Simulation summary

Calculations on the reaction HI* + O* → OH* + I* on Mo(111) with rev-vdW-DF2 yield an I-H bond length in the transition state (breaking bond) of 1.73 angstrom, a H-O bond length in the transition state (forming bond) of 3.38 angstrom, an imaginary frequency of the transition state (magnitude, rigid slab) of 21 cm-1, a net atomic Bader charges summed over the adsorbate in the transition state of -1.16 e and a ZPVE correction to the forward barrier height of -0.02 eV.